We ran DFT (r2SCAN) on P₇Rh₁₂Zr₂ (P3̄, trigonal) and found that its mean atoms-in-molecules (AIM) basin volume for Zr is 13.4 Å3, its mean atoms-in-molecules (AIM) basin volume for Rh is 15.0 Å3 and its mean atoms-in-molecules (AIM) basin volume for P is 12.8 Å3.